Simulation summary

1. TaNb2AuC2S (space group R3m, no. 160), (0001) face: r2SCAN (remark: on the Au side of (0001), next to Au) kinetic barrier to dissociative adsorption of H2O gas with the r2SCAN meta-GGA 1.40 eV, dissociation barrier of adsorbed H2O (r2SCAN) 1.67 eV, TS energy for H2O bond scission calculated with the r2SCAN meta-GGA 1.40 eV, DFT-r2SCAN energy of side-by-side H2O dissociation products 0.94 eV
2. TiSiS (space group P4/nmm, no. 129), (001) face: r2SCAN (remark: on (001), O next to Ti, H to S) kinetic barrier to dissociative adsorption of H2O gas with the r2SCAN meta-GGA 0.89 eV, dissociation barrier of adsorbed H2O (r2SCAN) 1.33 eV, TS energy for H2O bond scission calculated with the r2SCAN meta-GGA 0.89 eV, DFT-r2SCAN energy of side-by-side H2O dissociation products 0.78 eV
3. Ge34Sb5 (space group P-1, no. 2), (001) face: r2SCAN (remark: on (001), O next to Ge, H to Sb) kinetic barrier to dissociative adsorption of H2O gas with the r2SCAN meta-GGA 0.11 eV, dissociation barrier of adsorbed H2O (r2SCAN) 0.77 eV, TS energy for H2O bond scission calculated with the r2SCAN meta-GGA 0.11 eV, DFT-r2SCAN energy of side-by-side H2O dissociation products -0.53 eV
4. Pb3Bi24HfTe12Se12S4 (space group Cm), (001) surface: r2SCAN (remark: on the S side of (001), O next to Hf, H to S) kinetic barrier to dissociative adsorption of H2O gas with the r2SCAN meta-GGA 0.36 eV, dissociation barrier of adsorbed H2O (r2SCAN) 0.83 eV, TS energy for H2O bond scission calculated with the r2SCAN meta-GGA 0.36 eV, DFT-r2SCAN energy of side-by-side H2O dissociation products 0.05 eV
5. ordered RuGe0.5Si0.5 (space group Pmma, no. 51), (001) face: r2SCAN (remark: on (001), next to Ru) kinetic barrier to dissociative adsorption of H2O gas with the r2SCAN meta-GGA 0.90 eV, dissociation barrier of adsorbed H2O (r2SCAN) 1.16 eV, TS energy for H2O bond scission calculated with the r2SCAN meta-GGA 0.9 eV
6. Ta2Ag2Al2C (space group R-3m, no. 166), (0001) face: r2SCAN (remark: on (0001), next to Ag) kinetic barrier to dissociative adsorption of H2O gas with the r2SCAN meta-GGA 1.29 eV, dissociation barrier of adsorbed H2O (r2SCAN) 1.57 eV, TS energy for H2O bond scission calculated with the r2SCAN meta-GGA 1.29 eV, DFT-r2SCAN energy of side-by-side H2O dissociation products 0.70 eV
7. LuPtB3 (space group Cmcm, no. 63), (010) face: r2SCAN (remark: on (010), O nearest to B, H to Pt) kinetic barrier to dissociative adsorption of H2O gas with the r2SCAN meta-GGA 0.21 eV
8. Al2BiSb (space group R3m, no. 160), (11-20) face: r2SCAN (remark: on (11−20), with the saddle 0.28 eV below the gas) kinetic barrier to dissociative adsorption of H2O gas with the r2SCAN meta-GGA 0.00 eV